Simulation summary

crystal & symmetry & functional & result \\
\hline
hexagonal Ti5Si3 & - & r2SCAN meta-GGA & interband ε2 (0.5 eV) 43; interband ε2 (0.75 eV) 36; interband ε2 (1 eV) 31; interband ε2 (1.25 eV) 29; interband ε2 (1.5 eV) 32; interband ε2 (2 eV) 24 \\
TiMnCoRh & F-43m & r2SCAN meta-GGA & interband ε2 (3 eV) 29; interband ε2 (5 eV) 9.3 \\
Pd8AuBi2 & C2/m & r2SCAN meta-GGA & interband ε2 (3 eV) 12; interband ε2 (5 eV) 6.1 \\
TiPd4Pt & C2/m & r2SCAN meta-GGA & interband ε2 (0.5 eV) 88; interband ε2 (0.75 eV) 72; interband ε2 (1 eV) 52; interband ε2 (1.25 eV) 41; interband ε2 (1.5 eV) 34; interband ε2 (2 eV) 35 \\
ScPdPtAl & F-43m & r2SCAN meta-GGA & interband ε2 (3 eV) 5.8; interband ε2 (5 eV) 7.8 \\
In14SnBi & P4/mmm & r2SCAN meta-GGA & interband ε2 (3 eV) 5.7; interband ε2 (5 eV) 1.2 \\
Ca3CuGa3 & C2/m & r2SCAN meta-GGA & interband ε2 (3 eV) 7.0; interband ε2 (5 eV) 5.4 \\
Ag3BS4 & Pmn21 & r2SCAN meta-GGA & interband ε2 (0.5 eV) 34; interband ε2 (0.75 eV) 16; interband ε2 (1 eV) 9.2; interband ε2 (1.25 eV) 5.5; interband ε2 (1.5 eV) 5.5; interband ε2 (2 eV) 2.0 \\